Formula  Space group  Theory  Field gradient Vzz (Tl) [×10²¹ V/m²]  Field gradient's asymmetry (Tl)  Field gradient Vzz (Ag) [×10²¹ V/m²]  Field gradient's asymmetry (Ag)  Field gradient Vzz (O) [×10²¹ V/m²]  Field gradient's asymmetry (O)
AgTlO2  #166  r2SCAN  13.4  0.00  -19.6  0.00  1.72  0.00